First-principles data

## Rb2InPuCl6 in P21/c
r2SCAN+U results
Pu 5f orbital occupancy per atom: 5.2
normalized first moment of the occupied Pu 5f projected density of states about the VBM: -0.58 eV
Cl 3p orbital occupancy per atom: 5.5
normalized first moment of the occupied Cl 3p projected density of states about the VBM: -2.73 eV

## triclinic C16H14N6O in P-1, No. 2
r2SCAN+rVV10 results
C 2p orbital occupancy per atom: 2.8
normalized first moment of the occupied C 2p projected density of states about the VBM: -4.94 eV
H 1s orbital occupancy per atom: 0.7
normalized first moment of the occupied H 1s projected density of states about the VBM: -6.50 eV
O 2p orbital occupancy per atom: 4.7
normalized first moment of the occupied O 2p projected density of states about the VBM: -4.62 eV

## monoclinic ScLa2K3S6 in C2/m, No. 12
r2SCAN+rVV10 results
K 3p orbital occupancy per atom: 6.0
normalized first moment of the occupied K 3p projected density of states about the VBM: -12.62 eV
La 5d orbital occupancy per atom: 1.8
La 4f orbital occupancy per atom: 0.2
normalized first moment of the occupied La 4f projected density of states about the VBM: -0.71 eV
Sc 3d orbital occupancy per atom: 1.5

## orthorhombic RbP in Pnma, No. 62
r2SCAN+rVV10 results
Rb 4p orbital occupancy per atom: 6.0
rubidium 4p band centre (filled states only, Fermi level at zero): -12.64 eV
P 3p orbital occupancy per atom: 3.9
phosphorus 3p band centre (filled states only, Fermi level at zero): -3.19 eV

## monoclinic In2BiSbTe4 in P2/m, No. 10
r2SCAN+rVV10 results
In 5p orbital occupancy per atom: 1.4
Sb 5s orbital occupancy per atom: 1.9
antimony 5s band centre (filled states only, Fermi level at zero): -9.39 eV
Sb 5p orbital occupancy per atom: 2.8
antimony 5p band centre (filled states only, Fermi level at zero): -4.04 eV
Te 5s orbital occupancy per atom: 1.8

## monoclinic MnH2S2O8 in P2_1/c, No. 14
r2SCAN+U results
Mn 3d orbital occupancy per atom: 5.1
normalized first moment of the occupied Mn 3d projected density of states about the VBM: -1.73 eV
H 1s orbital occupancy per atom: 0.4
normalized first moment of the occupied H 1s projected density of states about the VBM: -9.29 eV
S 3p orbital occupancy per atom: 1.3
normalized first moment of the occupied S 3p projected density of states about the VBM: -7.37 eV

## tetragonal Rh3TaTi2 in P4/mmm, No. 123
DFT (r2SCAN) results
Ti 3d orbital occupancy per atom: 2.7
titanium 3d band centre (filled states only, Fermi level at zero): -2.73 eV
Ta 5d orbital occupancy per atom: 3.9
tantalum 5d band centre (filled states only, Fermi level at zero): -2.67 eV
Rh 4d orbital occupancy per atom: 8.3
rhodium 4d band centre (filled states only, Fermi level at zero): -3.47 eV

## Ba3Ti2VO8 in P-3m1
r2SCAN+U results
O 2p orbital occupancy per atom: 5.0
normalized first moment of the occupied O 2p projected density of states about the VBM: -4.26 eV